Simulation summary

Formula  Symmetry  System  Method  Result
tetragonal Ga2 La1 Zr2  No. 139  neutral gallium on the zirconium site, 25 atoms per supercell, pure elements as reference  DFT (PBEsol)  formation energy -0.5 eV
tetragonal Ag1 Ga1 Pd2  No. 123  -  DFT (PBEsol)  elastic-constant Debye temperature TD 293.9 K